Simulation summary

With PBE+D3(BJ), we obtain for a neutral S-site vacancy (site 1 of 2) in trigonal ordered GaTe0.25Se0.25S0.5 in P3m1, #156 (32-atom cell, from the pure elements) an E_form of 3.38 eV.